amorphous InGaZnO4 of low density (5.53 g/cm³), In atom (with a share of the trapped electrons; neighbours O at 2.09, 2.11, 2.23 and 2.39 Å; nearest metal In at 2.87 Å; 3.2 Å from the defect) at interstitial H (charge -1; as a hydroxyl; nearest metals Ga at 2.3 Å, Zn at 2.6 Å, In at 2.8 Å, In at 2.8 Å and Zn at 2.9 Å) by r2SCAN meta-GGA (remark: a learned potential made the glass; it may ionize in a larger cell; metals trap two of the electrons, and in HSE06 such forms are almost never as stable as charge +1; includes a lasting rearrangement of the glass) -> excess s-electron population in the atomic sphere over that of the same atom in the absence of the defect 0.09